Calculated properties

At the rev-vdW-DF2 level, the reaction Pt(MeCp)(CH2)(CH3)2* → Pt(MeCp)(CH3)2* + CH2* on Pt(111) (remark: this method missed its lab check) shows an Ea from the adsorbed reactant of 0.22 eV.
According to rev-vdW-DF2, cleavage of COOH* into CO* and OH* on δ-Ni₂Si(100) terminated by Ni (axis convention b < a < c) (remark: this method missed its lab check) has an Ea from the adsorbed reactant of 0.25 eV.
At the r2SCAN+rVV10//rev-vdW-DF2 level, the Cl-transfer step from adsorbed SiClCH₃ to the Ir(111) surface, SiClCH₃* → SiCH₃* + Cl* (remark: the same calculation in rev-vdW-DF2 missed its lab check) shows an Ea from the adsorbed reactant of 0.16 eV.
At the r2SCAN+rVV10//rev-vdW-DF2 level, the decomposition of chemisorbed or physisorbed CH₃NCH₂ to surface-bound CH₃NCH and H on Al/Ni-terminated NiAl(110) (remark: the same calculation in rev-vdW-DF2 missed its lab check) shows an Ea from the adsorbed reactant of 0.25 eV and an ETS − E(gas-phase reactant) of -1.05 eV.
At the rev-vdW-DF2 level, the reaction C2H6* → C2H5* + H* on Ru(0001) (remark: this method missed its lab check) shows an Ea from the adsorbed reactant of 0.60 eV and an ETS − E(gas-phase reactant) of 0.33 eV.
According to rev-vdW-DF2, the reaction Al(acac)(CH3)* → Al(acac)* + CH3* on Al/Co-terminated CoAl(110) (acac: acetylacetonate) (remark: this method missed its lab check; the program warned about an electronic state) has an Ea from the adsorbed reactant of 0.54 eV.
At the r2SCAN+rVV10//rev-vdW-DF2 level, the reaction cyclo[C(CH2CH3)(SiI2)CHCHCHCH]* → cyclo[C(CH2CH3)(SiI)CHCHCHCH]* + I* on Ru/Si-terminated CsCl-type RuSi(110) (remark: the same calculation in rev-vdW-DF2 missed its lab check) shows an Ea from the adsorbed reactant of 0.27 eV.
According to optB88-vdW//rev-vdW-DF2, the dissociation of SiH₂N(C(CH₃)(NCH(CH₃)₂))(CH(CH₃)₂)* into SiHN(C(CH₃)(NCH(CH₃)₂))(CH(CH₃)₂)* and H* on the Co(0001) surface (remark: the same calculation in rev-vdW-DF2 missed its lab check; the barrier may be far too high, as the path may not begin at the reactant's lowest pose) has an Ea from the adsorbed reactant of 0.77 eV.